DFT results

crystal; space group; case; functional; remark; result
monoclinic HfO2; -; pair made of W replacing Hf and Y replacing Hf, charge 0, spin 1/2, about C1 symmetry, nucleus: O with 1 W at 1.93 Å and 2 Hf at 2.16 to 2.17 Å, 1.93 Å from the atom with the most spin; PBEsol on HSE06 geometries; the sign means little, as η is near 1; e²qQ/h for ¹⁷O -2.26 MHz
corundum (Al2O3); -; Se replacing O, charge +1, spin 1/2, about C2 symmetry, nucleus: O with 4 Al at 1.83 to 2.11 Å, 2.77 Å from the atom with the most spin, mean of 2 alike; r2SCAN on HSE06 geometries; this charge is never the stable one; "e²qQ/h for ¹⁷O 2.34 MHz; Voronoi spin population of the atom 0.015 electrons"
monoclinic ZrO2; P21/c, No. 14; Hg replacing Zr, charge -1, spin 1/2, about C1 symmetry, nucleus: O with 3 Zr at 2.15 to 2.25 Å and 1 Hg at 2.22 Å, 4.37 Å from the atom with the most spin; r2SCAN on HSE06 geometries; this charge is never the stable one; "e²qQ/h for ¹⁷O -3.53 MHz; Voronoi spin population of the atom 0.105 electrons"